First-principles data

interstitial H at the Σ9 (221)[1-10] symmetric tilt grain boundary in CsCl-type NiAl, 1.35 solute atoms per nm² by RPBE (remark: not checked against measurements; a lower structure may exist) => energy of segregation from the same kind of site in bulk NiAl to the most stable site (negative if bound) -0.52 eV